DFT results

* HfFe4Ge6 (I-42m), (001) surface, 13.0 Å film: HISS ionisation energy 5.38 eV
* MgHf₂O₅ (010) (#63), d_slab = 10.3 Å: PBEsol ionisation energy 7.11 eV
* GeI₂ (#166), 2D slab, N = 2 layers: HSE06 ionisation energy 6.23 eV
* KCoCl₃ (101̄0) (#194), d_slab = 17.7 Å: r2SCAN ionisation energy 5.45 eV
* C3NH5Br, I substituting for Br in a sheet, 25% I: TASK (remark: doubtful) ionisation energy 6.84 eV
* MgSnSi2O6 (C2/c), (001) surface, 5.1 Å film: LDA ionisation energy 6.98 eV
* RbK2H2F (I4/mmm), (100) surface, 7.9 Å film: PBEsol ionisation energy 3.23 eV
* InGa₂As₂Sb (010) (#8), d_slab = 8.4 Å: r²SCAN+D4 ionisation energy 5.05 eV
* Nb₂Sn₃S₁₀ (#12), 2D slab, 1 layer thick: HISS ionisation energy 6.09 eV
* BaNiO₃ (112̄0) (#186), d_slab = 5.6 Å: HSE06 ionisation energy 6.09 eV
* ordered Mg₀.₄Cd₀.₆S₀.₂Te₀.₈ (010) (#8), d_slab = 4.5 Å: HSE06 ionisation energy 6.24 eV
* Sn₂PtS₆ (#12), 2D slab, N = 2 layers: mBEEF ionisation energy 6.86 eV
* CdHg₂S₃ (010) (#9), d_slab = 18.6 Å: HSE06 ionisation energy 6.15 eV
* HgGa₂Se₂, (010) thin film, film thickness ca. 9 Å, Miller–Bravais indices {11-20} in the hexagonal parent, Te substitution at the outermost Se positions: TASK ionisation energy 4.92 eV
* tetragonal AgTaO₃ (100), d_slab = 11.0 Å: mTASK ionisation energy 5.77 eV
* Sr₂Bi₂O₂Te₃ (010) (#12), d_slab = 4.2 Å: HISS+SOC ionisation energy 5.38 eV
* AgH₃NBr (010) (#11), d_slab = 8.9 Å: HSE06 ionisation energy 6.02 eV
* AlB₃N₄ (112̄0) (#160), d_slab = 4.0 Å: HSE06 ionisation energy 6.08 eV
* HgInPSe (112̄0) (#160), d_slab = 6.3 Å: HISS ionisation energy 6.05 eV
* Li₂ZrO₃ (100) (#65), d_slab = 4.2 Å: HSEsol ionisation energy 6.82 eV
* In2B2PAs3 (Cm), (010) surface, 9.3 Å film: HSE12s ionisation energy 4.64 eV
* BaWN₃ (010) (#12), d_slab = 5.8 Å: HSE06 ionisation energy 3.03 eV
* CaCO₃ (001) (#2), d_slab = 18.7 Å: LDA ionisation energy 5.98 eV
* SrAu2SiSe4 (I222), (100) surface, 9.8 Å film: HSE06 ionisation energy 5.70 eV